Calculated properties

We ran r2SCAN+rVV10 on cubic Pa2Cd2O7 (Fd-3m) and found that its net magnetic moment μ is 0.0 μ_B/atom.

We ran DFT-r2SCAN on cubic ordered IrGa0.75Al0.25 (Im-3m) and found that its net magnetic moment μ is 0.0 μ_B/atom.